Compound	System	Theory	Remark	Result
amorphous SiO<sub>2</sub> slab bearing 4.1 OH per square nanometer of surface	band of the symmetric C-H stretch of CH2 bonded to C and Si (one mode per cell) at the reacting site after the step O-H* + Si(nPr)(OMe)3 → O-Si(nPr)(OMe)2* + MeOH, cell area 1.5 nm²	PBEsol	not checked against measurements; one small patch, and a learned potential made the glass; the product may have lower forms	infrared intensity (per cell, field normal to the surface) 0.2 km/mol
bare (0001) facet of β-phase Si<sub>3</sub>N<sub>4</sub>	band of the C-C stretch of CH3 bonded to C (mixed with the rock of CH3 bonded to C; N-C stretch of CH3 bonded to N; the higher in wavenumber of 2 such; one mode per cell) at the reacting site after the step Hf(NEtMe)4 → Hf(NEtMe)3* + NEtMe*, cell area 1.5 nm²	PBEsol	not checked against measurements; the product may have lower forms; rough, from few k-points	infrared intensity (per cell, summed over both in-plane directions) 10 km/mol
H/Ge(100)-(2×1) at 1 ML coverage (one H on each dimerized Ge)	band of the C-H stretch of CH2 bonded to C and N (the higher in wavenumber of 2 such; one mode per cell) at the reacting site after the step Ge-H* + Hf(NEtMe)4 → Ge-Hf(NEtMe)3* + HNEtMe, cell area 1.3 nm²	r²SCAN+rVV10	not checked against measurements; this method's intensities are noisy on Si and Ge, and weak ones by twofold or more; the product may have lower forms	infrared intensity (per cell, field normal to the surface) 1.0 km/mol
hydroxylated α-Al2O3(0001), with 15.3 bridging OH per nm²	band of the bend of OH bonded to two Al (the 3rd highest in wavenumber of 3 such; one mode per cell) at the reacting site before the step O-H* + SiCl4 → O-SiCl3* + HCl, 1.4 nm² cell	r²SCAN+rVV10	not checked against measurements; less sure, as it couples to atoms that were held	infrared intensity (per cell, field normal to the surface) 4.9 km/mol